Formula; Symmetry; Case; Theory; Bader charge of Ga in the lowest-energy configuration [e]; Magnetic moment of Ga in the lowest-energy state [μ_B]; Relaxation volume Ω_rel of the lowest-energy state [Å^3]; Nearest gallium-carbon separation in the lowest-energy state [Å]; Nearest gallium-tungsten separation in the lowest-energy state [Å]
W2C; P-31m, No. 162; Ga_i migration; r²SCAN; 0.01; 0; 13.1; 2.28; 2.45